DFT results

Tl2TiO3 [Cmcm] was studied in r2SCAN+rVV10, where its D_calc equals 8.39 g/cm³ and its atomisation energy per atom equals 5.06 eV per atom. Within r2SCAN meta-GGA, SrCeV₂O₈ [I4̄m2, tetragonal] is found to have a D_calc of 4.39 g/cm³, a formation energy with respect to competing phases of -24 meV atom⁻¹ and an atomisation energy per atom of 6.23 eV per atom. Within r2SCAN meta-GGA, LiScS2 [R-3m] is found to have a D_calc of 2.69 g/cm³, a formation energy with respect to competing phases of -84 meV atom⁻¹ and an atomisation energy per atom of 4.90 eV per atom. Ge₂ICl₃ [Cm, monoclinic] was studied in r2SCAN+rVV10, where its D_calc equals 3.21 g/cm³ and its atomisation energy per atom equals 3.01 eV per atom. Within r2SCAN meta-GGA, zircon-type CaCrO₄ is found to have a D_calc of 3.17 g/cm³, a formation energy with respect to competing phases of -173 meV atom⁻¹ and an atomisation energy per atom of 5.35 eV per atom. When CaCrO4 (I41/amd) is measured, the density is 3.12 g/cm³. Within r2SCAN meta-GGA, hexagonal Gd(OH)₃ is found to have a D_calc of 5.51 g/cm³, a formation energy with respect to competing phases of -28 meV atom⁻¹ and an atomisation energy per atom of 4.86 eV per atom. As measured, Gd(OH)3 (P63/m) has a density of 5.56 g/cm³. Within r2SCAN+rVV10, Sr₂PI [R3̄m, rhombohedral] is found to have a D_calc of 4.05 g/cm³, a formation energy with respect to competing phases of -75 meV atom⁻¹ and an atomisation energy per atom of 3.90 eV per atom. Ac3Os [P-3m1] was studied in DFT (PBEsol), where its D_calc equals 9.65 g/cm³ and its electronic density of states at the Fermi level N(EF) equals 1.27 per eV per atom.